According to r2SCAN meta-GGA, rhombohedral LaAu₃C₃ (space group R3̄m, no. 166) has a total magnetic moment per atom of 0.0 μ_B/atom.
According to r²SCAN+rVV10, LaBi2ScO6 (space group P21) has an atomic volume of 15 Å³ per atom.
According to r2SCAN meta-GGA, tetragonal Ca₅NiPd₂N₂ (space group P4/mmm, no. 123) has a modulus of rigidity (G) of 37 GPa and an elastic modulus of 94 GPa.
According to r²SCAN+rVV10, CdTe (space group P6422) has a total magnetic moment per atom of 0.0 μ_B/atom.
According to r²SCAN+U+rVV10, orthorhombic Bi₂Fe₂O₅ (space group Cmce, no. 64) has a maximum atomic magnetic moment μ_max of 3.37 μB, a saturation magnetization of 0.00 T and a ferromagnetic stabilization energy relative to the lowest competing magnetic order of -32 meV per magnetic atom.
According to r2SCAN meta-GGA, calcite (CaCO₃) has a total magnetic moment per atom of 0.0 μ_B/atom.
According to r²SCAN+rVV10, Sn3NbTe5 (space group P3) has an enthalpy of formation of -0.3 eV/atom.
According to r2SCAN meta-GGA, orthorhombic CuFeO(AsO₄) (space group Pnnm, no. 58) has a total magnetic moment per atom of 0.0 μ_B/atom.